DFT results

HSE06 run on InGaZnO4 (P2/m), Li on Zn's site next to a vacancy of In, with its cations ordered, on the In site with 6 O neighbours at a mean 2.19 Å, net spin 2 μB at charge -2 and 1 μB at charge -3 (remark: one charge is never the lowest (negative U); the pair isn't bound at some charges; from an extrapolated curve; such barriers missed their lab check, and real ones can be far lower) finished: classical electron capture barrier at charge -2 from the configuration coordinate diagram = 0.02 eV, activation barrier for capture of an electron at charge -2, Marcus model = 0.04 eV, hole capture barrier Eb (classical, CCD, initial charge state q = -3) = 0.06 eV, Marcus hole-capture barrier, q = -3 = 0.02 eV
HISS run on monoclinic hafnia (No. 14), N_O, 3-fold Hf-coordinated O site, mean distance 2.08 Å, total magnetic moment 0 μB for q = +5 and 1 μB for q = +4 (remark: it has rearranged away from the named sites; an unsure charge correction; the host also self-traps holes; such barriers missed their lab check, and real ones can be far lower) finished: hole capture barrier Eb (classical, CCD, initial charge state q = +4) = 0.08 eV, Marcus hole-capture barrier, q = +4 = 0.08 eV